We ran LDA on the neutral antimony vacancy (V_{Sb}) (next to 1 Al, 2 Ga and 1 In) in AlGa4InSb6 (P2) (24-atom supercell, elemental reference states) (remark: doubtful: it includes the strain energy of another functional's geometry) and found that its formation energy is 2.66 eV. We ran PET-OMat-S (machine-learned potential) on the neutral tin vacancy (V_{Sn}) in Sn2CoY6 (P31m) (27-atom supercell, elemental reference states) (remark: doubtful: it relaxed to a cell whose proportions differ from the given one's by over 8%) and found that its formation energy is 2.80 eV. We ran MACE-MPA-0 (machine-learned potential) on a neutral Li interstitial in Cd2Zn4S5Se (Cm) (36-atom cell, from the pure elements) and found that its formation energy is -1.02 eV. When a neutral antimony-on-gallium antisite (Sb_{Ga}) (site 5 of 5) in Ga5InP3Sb3 (P1) (24-atom supercell, elemental reference states) is calculated with r2SCAN, the formation energy is 2.11 eV. We ran MACE-MPA-0 (machine-learned potential) on the neutral silicon vacancy (V_{Si}) (site 5 of 5) in NiCo2TiSi5 (P3m1) (36-atom supercell, elemental reference states) and found that its formation energy is 2.81 eV. We ran WC on a neutral Al vacancy (next to 2 As and 2 P) in Al4PAs2Sb (Amm2) (32-atom cell, from the pure elements) (remark: doubtful: it includes the strain energy of another functional's geometry) and found that its formation energy is 3.99 eV. We ran PET-OMat-S (machine-learned potential) on a neutral gallium-on-silicon antisite (Ga_{Si}) in Ga2Sc5Si (Fmmm) (32-atom supercell, elemental reference states) and found that its formation energy is 0.39 eV. We ran r2SCAN on the neutral phosphorus vacancy (V_{P}) (next to 1 Ga and 3 In) in AlGaIn2P4 (Pc) (32-atom supercell, elemental reference states) and found that its formation energy is 2.47 eV.